Simulation summary

According to PBEsol ΔSCF on r²SCAN geometries, an O atom (bonded to 2 Mo at 2.15 to 2.27 Å and 2 Hf at 2.17 to 2.21 Å; 1.6 Å into the monoclinic HfO2(010) from the electrode's outer plane) in a stack of monoclinic HfO2(010) between Mo(110) electrodes (remark: atoms' shifts narrowly missed their lab check; one small model of the interface; the oxide's binding energies are probably too high) has a core-level O 1s binding energy (from the Fermi level, calibrated to one measured line) of 531.03 eV.
According to r²SCAN+rVV10 with HSE06 band edges, Y on Mo's site in 2H-MoS2 (space group P63/mmc) (remark: less sure for a partly filled d or f shell; the carriers may be the host's own; this method missed its lab check) has a transition level above valence band (0/-1) of 0.17 eV, a transition level below conduction band (0/-1) of 1.31 eV, a transition level above valence band (-1/-2) of 0.92 eV and a transition level below conduction band (-1/-2) of 0.55 eV.
At the rev-vdW-DF2 with spin-orbit coupling level, 6-layer MoSe2 with AbA BcB AbA BcB AbA BcB stacking (sites lettered from the bottom, anions in capitals) (remark: not checked against measurements) shows a valence band maximum relative to the vacuum above (at Γ) of -5.223 eV, a share of the valence band maximum on layer 1 from the bottom of 4 %, a share of the valence band maximum on layer 2 from the bottom of 19 %, a share of the valence band maximum on layer 3 from the bottom of 28 %, a share of the valence band maximum on layer 4 from the bottom of 31 % and a share of the valence band maximum on layer 5 from the bottom of 15 %.
At the r²SCAN+rVV10 level, I-covered Cu(111) at a coverage of 13.7 I atoms/nm², starting from the clean surface (0.66 nm² cell) (remark: a rebuilt layer, which a real surface needn't reach; r2SCAN+rVV10's magnetism here may be an artefact; this method missed its lab check on level shifts) shows a work function of 5.86 eV and a change in work function from the unmodified surface of 0.92 eV.
According to r²SCAN ΔSCF, an O atom (neighbours Zn at 1.96 Å (which has 4 O), In at 2.02 Å (5 O), In at 2.14 Å (6 O)) in indium zinc oxide (amorphous, 1 In per 1 Zn) (defect-free, quenched sample 1) (remark: not checked against measurements; a learned potential made the glass) has a core-level O 1s binding-energy shift (relative to its element's mean in the defect-free film) of -0.31 eV.
According to RPBE ΔSCF on r²SCAN+rVV10 geometries, a surface Co atom (bonded to 9 Co, and to 2 C of the adsorbate; 0.1 Å above the adsorbate-free surface's top heavy atom; one of 2 alike) beside intact adsorbed pyrrole on clean (0001) surface of cobalt (coverage 1.19 per nm²) (remark: its lab check passed, but had no case like this; its calibration, in a metal, may not carry over; about the mean of a spin-split line) has a core-level Co 2p3/2 binding energy (from the Fermi level, calibrated to one measured line) of 778.24 eV.
At the PBEsol (partly with r²SCAN force constants) + T-matrix and Boltzmann transport level, the Sn_Ga defect in β-gallium sesquioxide (space group C2/m, monoclinic) (octahedral Ga site, charge +1, no free-carrier scattering, 1e20 defects/cm³, averaged over directions) (remark: the same calculation in r2SCAN missed its lab check on dopants that give free carriers) shows a lattice thermal conductivity at 300 K (with only the defect's mass change) of 16.2 W/(m K).
According to transition-state theory on optB88-vdW//r²SCAN+rVV10, the reaction [C2H5O]* + Hf(NMe2)4 → NMe2* + [C2H5O]Hf(NMe2)3 (Hf(NMe2)4 = tetrakis(dimethylamido)hafnium) at a full inhibitor layer of ethanol (bound by EtOH → C2H5O* + ½ H2; 6.7 per nm²), less one molecule per cell, on bare TiN(100) surface (1.78 nm² cell, gas at 10 Pa) (remark: not checked against measurements; other bonds change too; with estimated vibrations) has a log10 of the net rate per site in s⁻¹, ignoring competing reactions (150 °C) of -28.8, a log10 of the net rate per site in s⁻¹, ignoring competing reactions (250 °C) of -24.8 and a log10 of the net rate per site in s⁻¹, ignoring competing reactions (350 °C) of -22.0.
At the harmonic transition-state theory on r²SCAN+rVV10//rev-vdW-DF2 level, the bond scission of adsorbed BH2 that gives BH* and H* on iridium (211) (remark: the same calculation in rev-vdW-DF2 missed its lab check on barriers) shows a log10 of the forward rate constant in s⁻¹ (200 °C) of 13.0, a log10 of the forward rate constant in s⁻¹ (300 °C) of 13.1, a log10 of the forward rate constant in s⁻¹ (400 °C) of 13.1 and a log10 of the backward rate constant in s⁻¹ (300 °C, per site at unit coverages) of 4.8.
At the r²SCAN + a Boltzmann-Landauer line model level, a polycrystalline L12 Al3Sc interconnect line with a 1 nm nonconducting liner (trench twice as deep as wide, 295 K, diffuse walls, grain length three times the conductor's width) (remark: not checked against measurements; some of the line model's inputs missed their lab checks; the grain boundaries' resistance may depend on the cell) shows a resistance per length (12 nm wide trench) of 928 Ω/μm.
According to DFT-r2SCAN, an O atom (bonded to 1 Ga and 2 Zn; 3.64 Å from the defect) at interstitial H (charge +1; as a hydroxyl; nearest metals Ga at 2.4 Å, Zn at 2.5 Å, Zn at 2.6 Å, Ga at 2.8 Å and Zn at 3.1 Å) in gallium zinc oxide (amorphous, 1 Ga per 2 Zn) (remark: not checked against measurements; a learned potential made the glass; without the cell's charged background, about 0.2 eV higher per unit of positive charge; with the core hole its sign may differ) has an initial-state O 1s binding-energy shift (relative to its element's mean in the defect-free film) of -0.24 eV and an initial-state O 1s binding-energy shift (relative to the same atom without the defect) of 0.15 eV.
According to DFT (LDA), a perovskite CaTiO3 supercell of 8 formula units with 2 Ti replaced by Sc and 1 O removed (lowest arrangement found, stress-free, space group P1, pseudocubic axes a ≤ b ≤ c) (remark: not checked against measurements; includes local shifts around the defects) has a mean polar displacement of Ti along a of 0.031 Å, a mean polar displacement of Ti along b of 0.027 Å and a mean polar displacement of Ti along c of 0.056 Å.
According to HSE06 on r²SCAN geometries, an O atom (bonded to 1 In and 2 Zn at 1.89 to 2.03 Å) in reduced-density amorphous InGaZnO4 (ρ = 5.24 g cm⁻³) (defect-free, quenched sample 7) (remark: such values missed their lab check; a learned potential made the glass; the sign means little, as η is near 1) has a quadrupole coupling C_Q of ¹⁷O of 3.67 MHz.
At the r²SCAN+rVV10 level, polar orthorhombic ZrO2 (space group Pca2_1) with 3.12% of the cations replaced by Ga and 3.12% by Nb (stress-free, one quasi-random Zr30GaNbO64 cell, uniform polarization reversal with the polar and spacer layers swapping roles) shows a mean travel of the anions relative to the cations of 0.546 Å and an effective charge of an anion over its travel of -1.97 e.
According to HISS, vacant O site near the boundary between non-crystalline HfO2 and non-crystalline Al2O3 (0.5 Å into the amorphous HfO2 from interface 2, at a site bonded to 1 Al + 3 Hf, Fermi level at the VBM of amorphous HfO2, against O2 molecules) (remark: one site in one model; not converged with the cell's size; a lower structure may be missing; not checked against measurements) has a formation energy (charge +2) of -2.63 eV.
According to r²SCAN+rVV10, the reaction H2(g) → H* + H* (dissociative adsorption) at the two atoms of one dimer (bare As and bare As) on clean GaAs(001) with the β2(2×4) reconstruction (the dimer is a top one, 2.55 nm² cell) has a zero-point correction to the activation barrier (from the adsorbed state) of -0.06 eV, a zero-point correction to the transition-state energy (relative to the separated reactants) of 0.01 eV, a zero-point correction to the adsorption energy before reaction of 0.06 eV and a zero-point correction to the reaction energy (from the separated reactants to the product) of 0.12 eV.
At the HSE06 on r²SCAN geometries level, amorphous BN (sp²-bonded) containing one interstitial Sn atom (charge +2, Fermi level at mid-gap, mean over cells' lowest sites) (remark: not checked against measurements; the glass is a bond-switching model; the glass settled further in some cells; this method may prefer other sites) shows a solution energy (against a free Sn atom) of -2.40 eV.
According to HSE06 on r²SCAN geometries, an O atom (bonded to 3 In; 3.49 Å from the defect) at an O vacancy holding two H (charge +2; as one H on metal and a hydroxyl; the missing O was bonded to 3 In; nearest metals In at 2.0 Å, In at 2.3 Å, In at 2.6 Å, In at 2.9 Å and In at 3.3 Å) in amorphous multicomponent oxide with In, Ga and Zn cations in a mole ratio of 5:1:6 (remark: such values missed their lab check; a learned potential made the glass) has a quadrupole coupling C_Q of ¹⁷O of 3.90 MHz.
According to DFT-r2SCAN, body-centred cubic tungsten (110) surface carrying one carbon adatom per surface cell (114 Å² surface cell) has a mean W-C bond length between added atoms and the substrate of 2.20 Å.
At the transition-state theory on r²SCAN+rVV10 (no better than guessing on published processes) level, the initial uptake of MoF6 after the inhibitor bis(dimethylamino)dimethylsilane (100 Pa; a layer with a one-molecule gap in each cell wherever it stays) on bare W(110) versus amorphous Si3N4 with 4.3 NH2 and 4.3 NH per nm² (precursor at 10 Pa) (remark: this method missed its lab check on sticking probabilities; first steps on ideal surfaces, not a film's selectivity; one patch of a glass that a learned potential made; the slab has a lower form; this approach missed its lab check on selectivity; uptake on W(110) may be too high) shows a log10 of the uptake rate on W(110) over that on Si3N4 (250 °C) of 0.2 and a log10 of the uptake rate on W(110) over that on Si3N4 (400 °C) of 1.0.
According to transition-state theory on r²SCAN+rVV10, Ge2H6 adsorbed on p(2×2) asymmetric-dimer structure of clean Si0.5Ge0.5(100) (1.22 nm² cell) (remark: not checked against measurements; one random arrangement of the alloy) has a Arrhenius activation energy of molecular desorption (250 °C) of 0.62 eV, a log10 of the prefactor of molecular desorption in s⁻¹ (250 °C) of 16.1, a log10 of the rate constant of molecular desorption in s⁻¹ (150 °C) of 8.7, a log10 of the rate constant of molecular desorption in s⁻¹ (250 °C) of 10.1, a log10 of the rate constant of molecular desorption in s⁻¹ (350 °C) of 11.1 and a log10 of the rate constant of molecular desorption in s⁻¹ (450 °C) of 11.7.
According to r²SCAN+rVV10, polar Pca2₁ ZrO2 containing Fe on 6.25% of cation sites together with compensating O-site vacancies on 1.56% of O sites (stress-free, one quasi-random Zr30Fe2O63 cell, uniform polarization reversal with the polar and spacer layers swapping roles) (remark: not checked against measurements) has a switching barrier of 36.1 meV per formula unit, an energy of the reversed state relative to the start, with the dopants left in place of 18.0 meV per formula unit and a spontaneous polarization (half the charge switched along c) of 47.5 μC/cm².
At the ωB97M-V//ωB97X-D3(BJ) level, the gas-phase dissociation of the loosely bound CHFClBr⁻ complex into CHClBr⁻ and F (remark: not checked against measurements) shows a dissociation energy at 0 K of 4.13 eV.
According to DFT-r2SCAN, the C-C pair (interstitial C) in copper dialuminide (space group I4/mcm, tetragonal) (θ phase structure, 96-site supercell, 3.16 Å apart, sharing 2 host neighbours, each C beside 5 Al) (remark: not checked against measurements) has a binding energy (positive if they attract) of -0.272 eV.
At the r²SCAN+rVV10 level, a ferroelectric o-phase (Pca21) Hf0.5Zr0.5O2 (111) layer between two grounded Ru (0001) contacts (6 cation planes thick, ordered alloy, hcp Ru strained to fit the film, abrupt single-domain model, polarization counted from cubic fluorite, with 1/2 N added for each outermost cation at its top interface, polarized away from the top interface, at the interface that the polarization points toward) (remark: not checked against measurements) shows an areal density of contacts from the film's O to the electrode's Ru of 6.6 per nm², a shortest length of contacts from the film's O to the electrode's Ru of 2.05 Å, a mean length of contacts from the film's O to the electrode's Ru of 2.09 Å, an areal density of contacts from the film's Zr to the electrode's Ru of 17.7 per nm², a shortest length of contacts from the film's Zr to the electrode's Ru of 2.96 Å and a mean length of contacts from the film's Zr to the electrode's Ru of 3.41 Å.
According to DFT-r2SCAN, an O atom (bonded to 2 In and 2 Zn; 3.82 Å from the defect) at interstitial H (charge +1; as a hydroxyl; nearest metals Zn at 2.3 Å, Zn at 2.4 Å, In at 2.6 Å, In at 2.6 Å and In at 2.8 Å) in amorphous multicomponent oxide with In, Ga and Zn cations in a mole ratio of 3:1:2 (remark: such values missed their lab check; a learned potential made the glass) has a quadrupole coupling C_Q of ¹⁷O of -1.21 MHz and a field-gradient asymmetry η of 0.28.
At the r²SCAN+rVV10 level, one Kr atom in organosilicate glass (SiCOH) with one methyl group to three Si (modelled as Si30C10O55H30) (at one cell's bottleneck, in a ring of 11 Si and 11 O atoms, centred 1.21 Å from the nearest atom of the undisturbed glass, closest contact Kr to H 2.64 Å) (remark: the glass is a bond-switching model) shows a length of the hop over the barrier of 7.6 Å, a largest net move of an atom of the glass in the hop over the barrier of 2.3 Å, a barrier of that single hop from its shallower side (at coarser settings) of 0.29 eV and a barrier of that single hop from its deeper side (at coarser settings) of 1.04 eV.
At the rev-vdW-DF2 level, Pd6P (space group P21/c, monoclinic) (remark: not checked against measurements; counts from a falsely ferromagnetic state of an element) shows a harmonic free energy of formation at 200 °C (from solid Pd and black phosphorus) of -0.309 eV/atom, a harmonic free energy of formation at 300 °C (from solid Pd and black phosphorus) of -0.311 eV/atom and a harmonic free energy of formation at 400 °C (from solid Pd and black phosphorus) of -0.313 eV/atom.
At the PBE0-D3(BJ)//ωB97M-V level, the gas-phase reaction SnH2 → Sn + H2 (remark: not checked against measurements; the products need a change of spin) shows an activation enthalpy at 298 K (one step) of 120.4 kJ/mol.
At the r²SCAN + Landauer transport level, the Ni-on-Al point defect in the 52.2° asymmetric (3 -4 0)//(2 -11 10) Σ75 grain boundary of NiAl (CsCl structure) (lowest arrangement found, 3.25 antisite atoms per nm²) (remark: this method missed its lab check on pure metals' clean boundaries; may depend on the cell's size; may not be converged) shows a specific resistance of 0.750 fΩ m², a mean electron reflection probability (incident from the (3 -4 0) grain) of 43.3 %, a mean electron reflection probability (incident from the (2 -11 10) grain) of 43.9 % and a Landauer conductance per area of 0.5812 ×10¹⁵ S/m².
At the r²SCAN-D4//ωB97X-D3(BJ) level, the gas-phase dissociative electron attachment e⁻ + triaz → CH3CHNNNCH(CH3)2 + CH3⁻ (parent molecule: the neutral radical of the 1,3-diisopropyltriazenido ligand) (remark: not checked against measurements) shows a thermochemical threshold energy at 0 K of 1.47 eV.
At the transition-state theory on r²SCAN+rVV10 level, the reaction O-H* + (O)2MoCl3* → (O)3MoCl2* + HCl (later ligand exchange; following O-H* + MoCl5 → O-MoCl4* + HCl and then O-H* + O-MoCl4* → (O)2MoCl3* + HCl; the grafted Mo is bonded to two O of the surface) on a-SiO2 surface, OH coverage 4.1 nm⁻² (1.45 nm² cell) (remark: this method missed its lab check on barriers; one patch of a glass that a learned potential made; the products lie above the transition state) shows a log10 of the rate constant of crossing the barrier in s⁻¹ (100 °C) of 2.4, a log10 of the rate constant of crossing the barrier in s⁻¹ (200 °C) of 4.4, a log10 of the rate constant of crossing the barrier in s⁻¹ (300 °C) of 5.6 and a log10 of the rate constant of crossing the barrier in s⁻¹ (400 °C) of 6.5.